First-principles data

Y–Gd co-doped polar o-phase Hf0.5Zr0.5O2 (Pca2_1) with Y on 6.25% and Gd on 6.25% of cation sites, compensated by vacancies on 3.12% of O sites, 0 GPa, Hf14Zr14Y2Gd2O62 quasirandom supercell, single configuration / DFT (LDA) (remark: not checked against measurements) / Hill bulk modulus: 221 GPa / Hill shear modulus: 90 GPa
H12Si108 model of a-Si:H with 10% H, one H2O molecule, bottleneck of one cell, d(center–nearest atom) = 0.65 Å in the unperturbed host, guest–host d_min = 1.57 Å for H···H / transition-state theory on r2SCAN+rVV10 (remark: not checked against measurements; a learned potential made the glass; for the intact gas, which may also react with the glass; what the saddle joins is unconfirmed; uncertain by an order of magnitude or more; a real film may be far more permeable) / log10 of the permeability in mol/(m s Pa) (that cell's, dilute gas, 200 °C): -30.7 / log10 of the permeability in mol/(m s Pa) (that cell's, dilute gas, 400 °C): -26.3
Si(100)-(2×1), with one H on each dimer atom, band of the rock of CH3 bonded to Si (mixed with the antisymmetric Si-C stretch of CH3 bonded to Si; the 2nd highest in wavenumber of 3 such; 2 modes per cell) at the reacting site after the step Si-H* + SiMe3Cl → Si-SiMe3* + HCl, 1.2 nm² cell / DFT-PBEsol (remark: not checked against measurements; the product may have lower forms; rough, from few k-points) / infrared intensity (per cell, summed over both in-plane directions): 7.7 km/mol
amorphous 2:1:1 indium-gallium-zinc oxide, Ga atom (neighbours O at 1.85, 1.92, 1.92 and 1.95 Å; H at 1.90 Å; nearest metal In at 2.99 Å; 1.9 Å from the defect) at interstitial H (charge -1; as H on metal; nearest metals Ga at 1.9 Å, In at 2.0 Å, Zn at 2.5 Å, In at 3.0 Å and In at 3.1 Å) / DFT-r2SCAN (remark: not checked against measurements; a learned potential made the glass; usually not the lowest form at this charge; without the cell's charged background, about 0.2 eV higher per unit of positive charge; with the core hole its sign may differ) / initial-state Ga 1s binding-energy shift (relative to its element's mean in the defect-free film): 0.28 eV / initial-state Ga 1s binding-energy shift (relative to the same atom without the defect): -0.18 eV
amorphous Si3N4 with surface densities of 4.3 NH2 and 4.3 NH per nm², reaction [C2H3O2]* + Hf(MeCp)2Me2 → Me* + [C2H3O2]Hf(MeCp)2Me (Hf(MeCp)2Me2 = dimethylbis(methylcyclopentadienyl)hafnium) at a full inhibitor layer of acetic acid (bound by AcOH + NH2* → C2H3O2* + NH3; 4.3 per nm²), less one molecule per cell,, 1.16 nm² slab cell, gas phase at 10 Pa / transition-state theory on HSE06-D3(BJ)//r2SCAN+rVV10 (remark: not checked against measurements; from a constrained structure, not a true saddle; its edge-sharing tetrahedra may be unusually reactive; one patch of a glass that a learned potential made; the slab has a lower form; with estimated vibrations) / log10 of the reverse rate constant in s⁻¹ (250 °C): -10.8 / log10 of the reaction probability per collision (250 °C): -15.3
amorphous phase of InGaZnO4 (3 K/ps quench), O atom (bonded to 1 In, 1 Ga and 2 Zn; 2.90 Å from the defect) at interstitial H (charge -1; as a hydroxyl; nearest metals Ga at 2.4 Å, Ga at 2.5 Å, Zn at 2.5 Å, Ga at 2.6 Å and In at 2.7 Å) / DFT-r2SCAN (remark: not checked against measurements; a learned potential made the glass; metals trap two of the electrons, and in HSE06 such forms are almost never as stable as charge +1; includes a lasting rearrangement of the glass; without the cell's charged background, about 0.2 eV higher per unit of positive charge; with the core hole its sign may differ) / initial-state O 1s binding-energy shift (relative to its element's mean in the defect-free film): 0.28 eV / initial-state O 1s binding-energy shift (relative to the same atom without the defect): -0.10 eV
Pt(MeCp)Me3 adsorbed on a free monolayer of MoS2, with one top S in 16 missing, undissociated, 0.72 molecules/nm² / r2SCAN+rVV10 (remark: not checked against measurements; a bond of the surface opens) / adsorption energy (negative if bound): -0.64 eV
adsorbed copper cluster of 2 atoms on clean GaAs(110), prior to any reaction with the substrate / r2SCAN+rVV10 (remark: this method missed its lab check; an atom lies within the surface) / energy of the heaped or upright form less the flat-lying form: 0.87 eV
bare tungsten(110), reaction [C2H5O]* + HfCp(NMe2)3 → NMe2* + [C2H5O]Hf(C5H5)(NMe2)2 (HfCp(NMe2)3 = (cyclopentadienyl)tris(dimethylamido)hafnium) at a full inhibitor layer of ethanol (bound by EtOH → C2H5O* + ½ H2; 6.7 per nm²), less one molecule per cell,, simulation cell cross-section 1.48 nm² / rev-vdW-DF2//r2SCAN+rVV10 (remark: not checked against measurements; a structure isn't fully relaxed; from a constrained structure, not a true saddle; the reference layer relaxed to a lower form) / transition-state energy (relative to the separated reactants): 3.59 eV
the reaction MoCp(CO)2(NO)* + O* → MoCp(CO)(NO)* + CO2* on Mo(110) / optB88-vdW//rev-vdW-DF2 (remark: this method puts whole depositions too far uphill) / reaction energy (each species adsorbed separately): 1.43 eV
hydroxylated anatase TiO2(001), with 4.7 terminal OH per nm², after replacing 0.8 OH per nm² by Cl, 1.28 nm² cell / r2SCAN+rVV10 (remark: a rebuilt layer, which a real surface needn't reach) / mean Bader charge before the modification (surface Ti bonded to 1 Cl of the added atoms): 2.31 e / mean Bader charge after the modification (surface Ti bonded to 1 Cl of the added atoms): 2.27 e / mean length of the intact back bonds to O before the modification (surface Ti bonded to 1 Cl of the added atoms): 1.997 Å / mean length of the intact back bonds to O after the modification (surface Ti bonded to 1 Cl of the added atoms): 1.956 Å
H_i in a-In-Ga-O (In:Ga = 1:1), mean of 9 sites, hydroxyl O bonded to 2 In + 1 Ga, EF = E_CBM, relative to ½H2 / DFT-HSE06 (remark: a learned potential made the glass; not checked against measurements) / formation energy (charge +1): -0.79 eV
HfCl4 on the chlorinated monoclinic HfO2(-111) slab, terminal Cl at 2.3 nm⁻² and bridging Cl at 6.9 nm⁻², undissociated, 0.76 molecules/nm² / RPA@PBEsol//r2SCAN+rVV10 (remark: not checked against measurements) / adsorption energy (negative if bound): -0.46 eV
polar orthorhombic (Pca21) Hf0.5Zr0.5O2 with Gd on 6.25% of the cation sites and compensating vacancies on 1.56% of the O sites, clamped to the polar phase's (001) plane at -3% biaxial strain, in its own lowest orientation, one quasi-random Hf15Zr15Gd2O63 cell / HSE06 on r2SCAN+rVV10 geometries (remark: not checked against measurements; 4f levels left out) / calculated band gap (counting any defect levels): 4.95 eV
hcp Ru (P63/mmc), Ni migration by the vacancy mechanism, path: the lowest for long-range travel, on Ru's site, paired with a vacancy of Ru / DFT-r2SCAN / migration barrier: 2.04 eV
otherwise H-covered Si(001)-2×1, reaction AsH2C(CH3)3(g) → AsHC(CH3)3* + H* (dissociative adsorption; AsHC(CH3)3 goes to the Si atom and H to the Ge atom) at the two atoms of one dimer (bare Si and bare Ge), 2.36 nm² cell / transition-state theory on ωB97M-V//r2SCAN+rVV10 (remark: r2SCAN+rVV10 missed its lab check on barriers) / log10 of the rate constant of crossing the barrier in s⁻¹ (from the adsorbed state, 400 °C): 6.7 / log10 of the rate constant of crossing the barrier in s⁻¹ (from the adsorbed state, 600 °C): 8.1 / log10 of the rate constant of crossing the barrier in s⁻¹ (from the adsorbed state, 800 °C): 9.0 / log10 of the rate constant of crossing the barrier in s⁻¹ (from the adsorbed state, 1000 °C): 9.6